Simulation summary

| compound | space group | system | functional | median free path (heat carriers) [nm] | median speed (heat carriers) [km/s] | median lifetime (heat carriers) [ps] |
|---|---|---|---|---|---|---|
| barium silver platinum oxide (Ba$_2$AgPtO$_6$) | I4/m | at 300 K | r2SCAN | 11 | 2.0 | 5.1 |
| MgHg2CdSe4 | I-42m | at 300 K | r2SCAN+rVV10 | 5.3 | 1.4 | 3.5 |
| Ca$_2$P$_2$Se$_6$ | R-3 | at 600 K | r2SCAN+rVV10 | 13 | 1.8 | 6.1 |
| barium gallium niobium oxide (Ba$_2$GaNbO$_6$) | Fm-3m | at 600 K | r2SCAN | 11 | 3.3 | 3.2 |
| actinium zirconium oxide (Ac$_2$Zr$_2$O$_7$) | Fd-3m | at 600 K | r2SCAN | 8.2 | 2.4 | 2.7 |
| CoGaCrO4 | P4122 | at 600 K | r2SCAN+U | 84 | 4.0 | 16 |
| BiSbTe$_2$S | R3m | at 300 K | r2SCAN+rVV10 | 22 | 1.5 | 15 |
| titanium manganese cobalt silicide (TiMnCoSi) | F-43m | at 300 K | r2SCAN | 42 | 3.5 | 15 |
| ordered Ba$_{0.5}$Sr$_{0.5}$BiO$_3$ | P2$_1$ | at 300 K | r2SCAN | 19 | 2.4 | 7.2 |
| magnesium beryllium telluride (MgBeTe$_2$) | I-42d | at 600 K | r2SCAN+rVV10 | 39 | 2.0 | 19 |
| La$_2$SiO$_5$ (lanthanum oxyorthosilicate) | C2/c | at 600 K | r2SCAN | 3.6 | 2.1 | 1.5 |
| ordered Mg$_{0.5}$Cd$_{0.5}$O | Cm | at 300 K | r2SCAN | 60 | 2.9 | 24 |
| Sr2EuRuO6 | P21/c | at 600 K | r2SCAN | 11 | 2.7 | 3.6 |
| Hg$_2$WO$_4$ (mercurous tungstate) | C2/c | at 300 K | r2SCAN+rVV10 | 22 | 1.7 | 15 |
| CaGeWO6 | P-31c | at 300 K | r2SCAN | 29 | 2.8 | 10 |
| BaSrMgTeO$_6$ | F-43m | at 300 K | r2SCAN | 4.3 | 2.9 | 2.0 |